DFT results

We ran r2SCAN meta-GGA on the complex formed by a scandium dopant on a hafnium site and a hydrogen interstitial in monoclinic HfO2 (P21/c, No. 14) (μ_tot(q = -1) = 1 μB, μ_tot(q = -2) = 0 μB) (remark: one charge is never the lowest (negative U); the pair isn't bound at some charges; the host also self-traps holes; such energies were too low in their lab check) and found that its vertical photoluminescence energy for hole capture at charge -2 is 0.71 eV.